Calculated properties

At the level of a collision-limit estimate on ωB97M(2)//PBE0-D3(BJ), the gas-phase reaction TiF(OMe)3 → TiF(OMe)2 + OMe (remark: not checked against measurements) shows a log10 of an upper bound on the high-pressure rate constant in s⁻¹ (200 °C) of -24.5, a log10 of an upper bound on the high-pressure rate constant in s⁻¹ (300 °C) of -16.8 and a log10 of an upper bound on the high-pressure rate constant in s⁻¹ (400 °C) of -11.4.
At the level of a collision-limit estimate on ωB97M-V//PBE0-D3(BJ), the gas-phase reaction Mo(PF3)3 → Mo(PF3)2 + PF3 (remark: not checked against measurements; a ground state's spin is unsure) shows a log10 of an upper bound on the high-pressure rate constant in s⁻¹ (300 °C) of -1.6 and a log10 of an upper bound on the high-pressure rate constant in s⁻¹ (400 °C) of 1.7.
According to a collision-limit estimate on r²SCAN-D4//PBE0-D3(BJ), the gas-phase reaction AlMe2(GeH3) → AlMe2 + GeH3 (remark: not checked against measurements) has a log10 of an upper bound on the high-pressure rate constant in s⁻¹ (200 °C) of -12.9, a log10 of an upper bound on the high-pressure rate constant in s⁻¹ (300 °C) of -7.6 and a log10 of an upper bound on the high-pressure rate constant in s⁻¹ (400 °C) of -3.9.
According to a collision-limit estimate on r²SCAN-D4//PBE0-D3(BJ), the gas-phase reaction GaMe2(iPr) → GaMe2 + iPr (remark: not checked against measurements) has a log10 of an upper bound on the high-pressure rate constant in s⁻¹ (400 °C) of 0.1.
According to a collision-limit estimate on CCSD(T)//PBE0-D3(BJ), the gas-phase reaction RhBr3 → RhBr2 + Br (remark: not checked against measurements; a ground state's spin is unsure; the program warned about an electronic state) has a log10 of an upper bound on the high-pressure rate constant in s⁻¹ (200 °C) of -4.1, a log10 of an upper bound on the high-pressure rate constant in s⁻¹ (300 °C) of -0.6 and a log10 of an upper bound on the high-pressure rate constant in s⁻¹ (400 °C) of 1.9.
According to a collision-limit estimate on PBE0-D3(BJ), the gas-phase reaction [Hf(SiH3)4]2 → 2 Hf(SiH3)4 (remark: not checked against measurements) has a log10 of an upper bound on the high-pressure rate constant in s⁻¹ (200 °C) of -29.8, a log10 of an upper bound on the high-pressure rate constant in s⁻¹ (300 °C) of -20.3 and a log10 of an upper bound on the high-pressure rate constant in s⁻¹ (400 °C) of -13.6.
At the level of a collision-limit estimate on ωB97M(2)//PBE0-D3(BJ), the gas-phase reaction LaCp2(NMe2) → LaCp2 + NMe2 (remark: not checked against measurements) shows a log10 of an upper bound on the high-pressure rate constant in s⁻¹ (200 °C) of -17.4, a log10 of an upper bound on the high-pressure rate constant in s⁻¹ (300 °C) of -10.8 and a log10 of an upper bound on the high-pressure rate constant in s⁻¹ (400 °C) of -6.3.
At the level of a collision-limit estimate on r²SCAN-D4//PBE0-D3(BJ), the gas-phase reaction In(SiH3)Cl2 → InCl2 + SiH3 (remark: not checked against measurements) shows a log10 of an upper bound on the high-pressure rate constant in s⁻¹ (200 °C) of -8.3, a log10 of an upper bound on the high-pressure rate constant in s⁻¹ (300 °C) of -3.7 and a log10 of an upper bound on the high-pressure rate constant in s⁻¹ (400 °C) of -0.5.
According to a collision-limit estimate on PBE0-D3(BJ), the gas-phase reaction Zr(iPr)(OMe)3 → Zr(OMe)3 + iPr (remark: not checked against measurements) has a log10 of an upper bound on the high-pressure rate constant in s⁻¹ (300 °C) of -2.6 and a log10 of an upper bound on the high-pressure rate constant in s⁻¹ (400 °C) of 0.7.
At the level of a collision-limit estimate on CCSD(T)//PBE0-D3(BJ), the gas-phase reaction In(triaz) → In + triaz (triaz: 1,3-diisopropyltriazenido) (remark: not checked against measurements; spin-orbit coupling is treated only roughly; the program warned about an electronic state) shows a log10 of an upper bound on the high-pressure rate constant in s⁻¹ (200 °C) of -17.0, a log10 of an upper bound on the high-pressure rate constant in s⁻¹ (300 °C) of -11.1 and a log10 of an upper bound on the high-pressure rate constant in s⁻¹ (400 °C) of -7.0.